Calculated properties

The initial uptake of HfCl4 after the inhibitor (dimethylamino)trimethylsilane (100 Pa; a layer with a one-molecule gap in each cell wherever it stays, which leaves SiOCH with none) on bare Cu(111) versus methylated amorphous SiO2 (a model of SiOCH), with 2.8 Si-CH3 and 1.4 OH per nm² (precursor at 10 Pa) was studied in transition-state theory on optB88-vdW//r2SCAN+rVV10 (no better than guessing on published processes) (remark: r2SCAN+rVV10 missed its lab check on sticking probabilities; first steps on ideal surfaces, not a film's selectivity; one patch of a glass that a learned potential made; the limits are for a further step that takes 1 s or no time; the slab may have a lower form; this approach missed its lab check on selectivity), where its lower limit of log10 of the uptake rate on Cu(111) over that on SiOCH (150 °C) equals -8.0, its lower limit of log10 of the uptake rate on Cu(111) over that on SiOCH (250 °C) equals -9.0, its lower limit of log10 of the uptake rate on Cu(111) over that on SiOCH (350 °C) equals -9.5, its upper limit of log10 of the uptake rate on Cu(111) over that on SiOCH (150 °C) equals 0.1, its upper limit of log10 of the uptake rate on Cu(111) over that on SiOCH (250 °C) equals 0.5 and its upper limit of log10 of the uptake rate on Cu(111) over that on SiOCH (350 °C) equals 1.0.